First-principles data

r2SCAN run on fluorite-type PtGa2 (Fm-3m) finished: elastic shear modulus = 24 GPa, modulus of elasticity = 69 GPa
r2SCAN run on orthorhombic HRuZn₃ (Imma, No. 74) finished: elastic shear modulus = 46 GPa, modulus of elasticity = 124 GPa
r2SCAN run on tetragonal Ba₈O₉ (I4/mmm, No. 139) finished: elastic shear modulus = 36 GPa, modulus of elasticity = 94 GPa
r2SCAN run on cubic Cu₁₆Y₆Zn₇ (Fm3̄m, No. 225) finished: elastic shear modulus = 42 GPa, modulus of elasticity = 110 GPa
r2SCAN run on monoclinic BiLaO₄ (P2/c, No. 13) finished: elastic shear modulus = 51 GPa, modulus of elasticity = 133 GPa
r2SCAN run on pyrochlore Ge₂O₇Tm₂ finished: elastic shear modulus = 133 GPa, modulus of elasticity = 333 GPa
r2SCAN run on monoclinic N₂₁Y₁₇Zr₂ (C2/m, No. 12) finished: elastic shear modulus = 125 GPa, modulus of elasticity = 302 GPa
r²SCAN+rVV10 run on monoclinic AlBr₂Cl₃Hg₂ (P2₁, No. 4) finished: elastic shear modulus = 6 GPa, modulus of elasticity = 16 GPa
r²SCAN+rVV10 run on tetragonal AgBa₄F₄Na₃Te₄ (P4̄2m, No. 111) finished: elastic shear modulus = 20 GPa, modulus of elasticity = 52 GPa
r²SCAN+rVV10 run on orthorhombic AlAs₃HgSi (C222, No. 21) finished: elastic shear modulus = 36 GPa, modulus of elasticity = 93 GPa
r2SCAN run on LaScSiS (Cmcm) finished: elastic shear modulus = 50 GPa, modulus of elasticity = 128 GPa
r2SCAN run on hexagonal C₃PtW₄ (P6̄m2, No. 187) finished: elastic shear modulus = 224 GPa, modulus of elasticity = 558 GPa
r²SCAN+rVV10 run on Hf3Zr3O10Se2 (Pc) finished: elastic shear modulus = 88 GPa, modulus of elasticity = 224 GPa
r2SCAN run on tetragonal Fe₄N₃ (I4/mmm, No. 139) finished: elastic shear modulus = 118 GPa, modulus of elasticity = 298 GPa
r²SCAN+rVV10 run on cubic La₃MgO (Pm3̄m, No. 221) finished: elastic shear modulus = 35 GPa, modulus of elasticity = 89 GPa
r2SCAN run on Ca2Fe2N3 (C2/m) finished: elastic shear modulus = 56 GPa, modulus of elasticity = 144 GPa
r2SCAN run on monoclinic Nb₇SSe (C2/m, No. 12) finished: elastic shear modulus = 39 GPa, modulus of elasticity = 105 GPa
r²SCAN+rVV10 run on KAgTe (P63/mmc) finished: elastic shear modulus = 17 GPa, modulus of elasticity = 44 GPa
r2SCAN run on rhombohedral Ac₃CdNaO₆ (R3̄c, No. 167) finished: elastic shear modulus = 50 GPa, modulus of elasticity = 132 GPa
r2SCAN run on monoclinic NiP₂ (C2/c, No. 15) finished: elastic shear modulus = 76 GPa, modulus of elasticity = 189 GPa
r2SCAN run on hexagonal Ni₄ScSi (P6₃/mmc, No. 194) finished: elastic shear modulus = 78 GPa, modulus of elasticity = 204 GPa
r2SCAN run on monoclinic Ge₃O₈Ti (P2₁/c, No. 14) finished: elastic shear modulus = 139 GPa, modulus of elasticity = 352 GPa
r²SCAN+rVV10 run on tetragonal Al₁₁As₂₇Mg₈Sn₈ (I4̄, No. 82) finished: elastic shear modulus = 30 GPa, modulus of elasticity = 77 GPa
r2SCAN run on monoclinic O₉Sr₈ (C2/c, No. 15) finished: elastic shear modulus = 56 GPa, modulus of elasticity = 140 GPa